DFT results

Formula	Space group	Theory	Average volume per atom [Å³ per atom]
K4AuI2Cl	#10	MACE-MPA-0+D3(BJ) (machine-learned potential)	37.9
In4PAsSb2	#38	DFT-r2SCAN	31.0